Calculated properties

fluorinated wurtzite ZnO(10-10) with 11.9 F/nm², ligand transfer F* + B(CH3)3 → CH3* + BF(CH3)2, which hands CH3 to a top Zn atom (originally bonded to 4 F and 1 O), 1.34 nm² surface cell
functional: HSE06-D3(BJ)//r2SCAN+rVV10
remark: not checked against measurements; the surface is metastable, as it has a lower form
energy of the most strongly bound state found (relative to the separated reactants): -0.67 eV
reaction energy (from the most strongly bound state found to the separated products): 0.62 eV

fluorinated β-Ga2O3 (010) surface with an F coverage of 11.6 nm⁻², ligand transfer F* + SiCl(CH3)3 → Cl* + SiF(CH3)3, which hands Cl to a top Ga atom (originally bonded to 3 F and 2 O), 1.37 nm² surface cell
functional: HSE06-D3(BJ)//r2SCAN+rVV10
remark: not checked against measurements; the surface is metastable, as it has a lower form
energy of the most strongly bound state found (relative to the separated reactants): -1.92 eV
reaction energy (from the most strongly bound state found to the separated products): 1.09 eV

(11-20) face of alpha-AlF3, ligand transfer F* + Al(CH3)3 → CH3* + AlF(CH3)2, which hands CH3 to a top Al atom (originally bonded to 5 F), 1.39 nm² surface cell
functional: HSE06-D3(BJ)//r2SCAN+rVV10
remark: not checked against measurements
energy of the most strongly bound state found (relative to the separated reactants): -2.65 eV
reaction energy (from the most strongly bound state found to the separated products): 2.33 eV

ZnF2(110), ligand transfer F* + SiCl(CH3)3 → Cl* + SiF(CH3)3, which hands Cl to a top Zn atom (originally bonded to 5 F), 1.65 nm² surface cell
functional: r2SCAN+rVV10
remark: not checked against measurements
energy of the most strongly bound state found (relative to the separated reactants): -1.90 eV
reaction energy (from the most strongly bound state found to the separated products): 1.22 eV

β-PbF2(111), ligand transfer F* + AlCl(CH3)2 → Cl* + AlF(CH3)2, which hands Cl to a top Pb atom (originally bonded to 7 F), 1.35 nm² cell
functional: RPBE//r2SCAN+rVV10
remark: not checked against measurements
energy of the most strongly bound state found (relative to the separated reactants): -1.43 eV

InF3(01-12), ligand transfer F* + B(CH3)3 → CH3* + BF(CH3)2, which hands CH3 to a top In atom (originally bonded to 6 F), 1.17 nm² surface cell
functional: RPBE//r2SCAN+rVV10
remark: not checked against measurements
energy of the most strongly bound state found (relative to the separated reactants): -0.35 eV
reaction energy (from the most strongly bound state found to the separated products): 0.18 eV

amorphous HfO2 with 6.7 F per nm², ligand transfer F* + SiHCl(CH3)2 → Cl* + SiHF(CH3)2, which hands Cl to a top Hf atom (originally bonded to 5 F and 1 O), 1.19 nm² cell
functional: r2SCAN+rVV10
remark: not checked against measurements; one patch of a glass that a learned potential made; the surface is metastable, as it has a lower form
energy of the most strongly bound state found (relative to the separated reactants): -1.31 eV
reaction energy (from the most strongly bound state found to the separated products): 1.17 eV